Simulation summary

HSEsol predicts that Cd$_3$SnSe$_4$ in #121 has a lowest zone-centre optic mode frequency (negative when imaginary) of 33.49 cm⁻¹.
GGA-PBEsol gives BAl3N2As2 in P3m1 a lowest zone-centre optic mode frequency (negative when imaginary) of -325.3 cm⁻¹.
GGA-PBEsol predicts that KZnP in #194 has a lowest zone-centre optic mode frequency (negative when imaginary) of 58.04 cm⁻¹.
DFT-LDA gives α-AgGaO2 in R-3m a lowest zone-centre optic mode frequency (negative when imaginary) of 88.45 cm⁻¹.
r²SCAN gives SnGe$_4$Se$_4$Te in #160 ((0001)-plane biaxial strain: +1.5%) a lowest zone-centre optic mode frequency (negative when imaginary) of 32.24 cm⁻¹.
r²SCAN predicts that CsKRbIrH$_6$ in #216 has a lowest zone-centre optic mode frequency (negative when imaginary) of 78.82 cm⁻¹, a mean clamped-ion dielectric constant of 3.275, a directionally averaged long-wavelength refractive index of 1.810 and a double refraction (n$_e$ − n$_o$) of 0.000.
r²SCAN+rVV10 predicts that TiMoSi$_2$ in #25 has a lowest zone-centre optic mode frequency (negative when imaginary) of 184.6 cm⁻¹.
PET-OMat-S (machine-learned potential) gives ScRhCu$_2$ in #139 a lowest zone-centre optic mode frequency (negative when imaginary) of 135.8 cm⁻¹.
PET-MAD-S 1.6 (machine-learned potential) predicts that SnHg$_6$S$_3$Te$_4$ in #8 has a lowest zone-centre optic mode frequency (negative when imaginary) of 17.31 cm⁻¹.
PET-OMAD-S (machine-learned potential) predicts that ZrGeO$_4$ in #88 has a lowest zone-centre optic mode frequency (negative when imaginary) of 159.0 cm⁻¹.
Stillinger-Weber (force field) gives Cd$_4$ZnTe$_5$ in #160 a lowest zone-centre optic mode frequency (negative when imaginary) of 28.43 cm⁻¹.
GGA-PBEsol predicts that BaAu$_2$Ga$_2$ in #139 (uniaxially strained by +2.25% along [001], zero transverse strain) has a lowest zone-centre optic mode frequency (negative when imaginary) of 57.51 cm⁻¹.
PET-OMAD-S (machine-learned potential) predicts that WPtCuZn in #216 has a lowest zone-centre optic mode frequency (negative when imaginary) of 110.9 cm⁻¹.
GGA-PBEsol gives YPdSi$_2$ in #166 a lowest zone-centre optic mode frequency (negative when imaginary) of 136.8 cm⁻¹, a phonon-limited basal-plane resistivity at room temperature of 20.16 μΩ-cm, a phonon-limited resistivity along the c axis at room temperature of 24.00 μΩ-cm, an electron-phonon coupling parameter of 0.461 and an electron mean free path at room temperature of 7.763 nm.
r²SCAN predicts that CoPt3O6 in Cmmm (remark: not the ground state) has a lowest zone-centre optic mode frequency (negative when imaginary) of 106.0 cm⁻¹.
r²SCAN predicts that SnO2 in Ima2 has a lowest zone-centre optic mode frequency (negative when imaginary) of 48.58 cm⁻¹.